At the WC level, La₂GaInO₆ (R3̄) shows a calculated smallest direct gap of 3.124 eV.

According to GGA-PBE, Ba₂Cd₂BiAsF₂ (P4mm) (+1% biaxial strain in the (001) plane) has a calculated smallest direct gap of 0.406 eV.

At the PBE0@PBE level, K₃Ta₂NbO₉ (P4/mmm) (+4.5% shear strain between [100] and [001]) shows a calculated smallest direct gap of 4.629 eV.

At the PBEsol0 level, MgZn₂Te₃ (Cm) shows a calculated smallest direct gap of 2.716 eV.